[r2SCAN+rVV10] free-standing monolayer h-BN hosting Ga at one B site beside one missing N atom (remark: not checked against measurements): formation energy when neutral (from solid Ga, α-B and N2 gas) = 8.36 eV
[HSE06] Rh on Pt's site in free-standing monolayer 1T-PtS2 (remark: a hybrid suits the metal reservoir poorly; not checked against measurements): formation energy when neutral (from fcc Rh and fcc Pt) = 0.64 eV
[HSE06] N on S's site beside N on S's site in the same plane in free-standing monolayer 2H-WS2 (remark: not checked against measurements): neutral formation energy from N2 gas and α-S = 3.91 eV
[r2SCAN+rVV10] N_Te–V_Te complex with both defects in the same Te plane of free-standing monolayer 2H-MoTe2 (remark: a lower bound, as the guest's own compounds aren't counted; not checked against measurements): neutral defect formation energy (Mo-rich, N from N2 gas) = 2.61 eV, neutral defect formation energy (Te-rich, N from N2 gas) = 3.27 eV
[r2SCAN+rVV10] Pt on Mo's site in free-standing monolayer 2H-MoSe2 (remark: a lower bound, as the guest's own compounds aren't counted; not checked against measurements): defect formation energy in the neutral charge state, Mo-rich limit, bulk fcc Pt as the Pt reservoir = 3.89 eV, defect formation energy in the neutral charge state, Se-rich limit, bulk fcc Pt as the Pt reservoir = 1.84 eV
[r2SCAN+rVV10] vacancy of S beside a vacancy of S in free-standing monolayer PdS2 (pentagonal) (remark: not checked against measurements): neutral-defect formation energy with μ_S from α-S = 4.60 eV, formation energy of the neutral defect under S-rich conditions = 4.60 eV, formation energy of the neutral defect under Pd-rich conditions = 3.95 eV
[HSE06] I on S's site in free-standing monolayer 1T-HfS2 (remark: depends on the cell's size; a lower bound, as the guest's own compounds aren't counted; not checked against measurements): defect formation energy in the neutral charge state, Hf-rich limit, elemental solid I reference = -1.38 eV, defect formation energy in the neutral charge state, S-rich limit, elemental solid I reference = 1.28 eV
[rev-vdW-DF2] O2 on Se's site in free-standing monolayer 2H-WSe2 (remark: a lower bound, as the guest's own compounds aren't counted; not checked against measurements): neutral defect formation energy (W-rich, O from O2 gas) = -3.08 eV, neutral defect formation energy (Se-rich, O from O2 gas) = -2.34 eV
[r2SCAN+rVV10] an adatom of Al on free-standing monolayer 1T-PtSe2 (remark: depends on the cell's size; the same atoms are lower as another defect; not checked against measurements): defect formation energy in the neutral charge state, with the Al chemical potential set by fcc Al = 1.17 eV
[HSE06] S vacancy filled by CO in a freestanding 2H-MoS2 monolayer (remark: not checked against measurements): formation energy when neutral (from graphite, O2 gas and α-S) = 1.44 eV
[rev-vdW-DF2] C_S in free-standing puckered monolayer SnS (remark: a lower bound, as the guest's own compounds aren't counted; not checked against measurements): E_f(q=0) under Sn-rich conditions with graphite as the C reference = 3.71 eV, E_f(q=0) under S-rich conditions with graphite as the C reference = 4.54 eV
[rev-vdW-DF2] Y_Pd substitutional impurity in unsupported 2D penta-PdSe2 (remark: a lower bound, as the guest's own compounds aren't counted; not checked against measurements): E^f[D^0] at the Se-rich limit, with hcp Y as the Y reservoir = -2.19 eV, E^f[D^0] at the Pd-rich limit, with hcp Y as the Y reservoir = -1.81 eV
[r2SCAN+rVV10] NH substituting for Se in freestanding single-layer InSe (remark: not checked against measurements): formation energy when neutral (from N2 gas, H2 gas and solid Se) = 0.68 eV
[r2SCAN+rVV10] Ti on Zr's site in free-standing monolayer 1T-ZrS2 (remark: a lower bound, as the guest's own compounds aren't counted; not checked against measurements): E^f[D^0] at the Zr-rich limit, with hcp Ti as the Ti reservoir = 1.07 eV, E^f[D^0] at the S-rich limit, with hcp Ti as the Ti reservoir = -4.12 eV
[rev-vdW-DF2] Cl on Se's site in free-standing monolayer 1T-SnSe2 (remark: depends on the cell's size; a lower bound, as the guest's own compounds aren't counted; not checked against measurements): neutral defect formation energy (Sn-rich, Cl from Cl2 gas) = -1.52 eV, neutral defect formation energy (Se-rich, Cl from Cl2 gas) = -1.11 eV
[rev-vdW-DF2] GaS (monolayer, free-standing), defect: V_S (remark: not checked against measurements): neutral-defect formation energy with μ_S from α-S = 2.63 eV, formation energy of the neutral defect under Ga-rich conditions = 1.35 eV, formation energy of the neutral defect under S-rich conditions = 2.63 eV
[rev-vdW-DF2] As on S's site in free-standing monolayer 1T-SnS2 (remark: a lower bound, as the guest's own compounds aren't counted; not checked against measurements): defect formation energy in the neutral charge state, Sn-rich limit, elemental solid As reference = 1.51 eV, defect formation energy in the neutral charge state, S-rich limit, elemental solid As reference = 2.07 eV
[rev-vdW-DF2] S_Se in free-standing monolayer 1T-ZrSe2 (remark: not checked against measurements): formation energy when neutral (from α-S and solid Se) = -0.42 eV
[HSE06] O_Se in free-standing monolayer 1T-HfSe2 (remark: not checked against measurements): formation energy of the neutral defect relative to gas-phase O2 and solid Se = -2.58 eV